| Formula | Functional | Remark | Result |
|---|---|---|---|
| gas-phase protolysis Ni(CH2CHCH2)Cp + HCl → NiCpCl + CH3CHCH2 | r2SCAN-D4//ωB97X-D3(BJ) | the same calculation in ωB97M-V missed its lab check on activation energies | activation enthalpy at 298 K (from separated reactants, triplet path) 99.5 kJ/mol |
| gas-phase dissociation MoCpF2 → MoF2 + Cp | r2SCAN-D4//ωB97X-D3(BJ) | not checked against measurements; a ground state's spin is unsure | bond dissociation energy at 0 K 3.45 eV |